Simulation summary

NaKCsP in P$\bar{3}$m1 by SevenNet-l3i5 (machine-learned potential) (remark: without LO-TO splitting) -> highest-frequency Γ mode without LO–TO splitting 173 cm^-1
C$_8$H$_4$N$_2$Se$_2$ in P2$_1$/c by HSE06+D3 (remark: without LO-TO splitting) -> highest-frequency Γ mode without LO–TO splitting 3224 cm^-1
InZnAgSe$_3$ in Cm by SOGGA (remark: without LO-TO splitting) -> highest-frequency Γ mode without LO–TO splitting 231 cm^-1
CoSrF$_4$ in Cmcm by PET-OMat-S (machine-learned potential) (remark: without LO-TO splitting) -> highest-frequency Γ mode without LO–TO splitting 543 cm^-1
AuMgSb in F$\bar{4}$3m, (001) in-plane biaxial strain of -1% by GGA-PBEsol (remark: without LO-TO splitting) -> highest-frequency Γ mode without LO–TO splitting 205 cm^-1
MgSn3 in Pm-3m by GGA-PBEsol (remark: without LO-TO splitting) -> highest-frequency Γ mode without LO–TO splitting 150 cm^-1
ordered Sn$_{0.5}$Si$_{0.5}$As in I$\bar{4}$2d by PET-MAD-S 1.6 (machine-learned potential) (remark: without LO-TO splitting) -> highest-frequency Γ mode without LO–TO splitting 394 cm^-1
Pb$_2$NiPdLa$_2$ in P$\bar{6}$m2 by GGA-PBEsol (remark: without LO-TO splitting) -> highest-frequency Γ mode without LO–TO splitting 162 cm^-1
Al$_3$NiCoIrZr$_3$ in P$\bar{6}$ by SevenNet-0 (machine-learned potential) (remark: without LO-TO splitting) -> highest-frequency Γ mode without LO–TO splitting 278 cm^-1
TlScS$_2$ in R$\bar{3}$m by r²SCAN (remark: without LO-TO splitting) -> highest-frequency Γ mode without LO–TO splitting 313 cm^-1
CaTaNO2 in P4/mmm, #123 by SevenNet-l3i5 (machine-learned potential) (remark: without LO-TO splitting) -> highest-frequency Γ mode without LO–TO splitting 620 cm^-1
Pt3IrGe4 in C2/m by MACE-MPA-0 (machine-learned potential) (remark: without LO-TO splitting) -> highest-frequency Γ mode without LO–TO splitting 235 cm^-1